[SevenNet-0 (machine-learned potential)] scandium gallium nitride ScGa₃N₄ (Pm3̄m, #221): formation energy = -0.55 eV/atom
[MACE-MPA-0 (machine-learned potential)] Mg₂SSe (P4̄m2, #115): cell volume per atom = 25.2 A^3/atom